| Compound | Symmetry | Method | Remark | Minimum optical phonon frequency ω_min at the Γ point (imaginary modes negative) [cm⁻¹] |
|---|---|---|---|---|
| Ca2Cu2SiGe | P-6m2 | HSE06 hybrid DFT | doubtful: it relaxed to a cell whose proportions differ from the given one's by over 8% | 78.44 |
| ScIrFeGa | F-43m | MACE-MPA-0 (machine-learned potential) | - | 137.7 |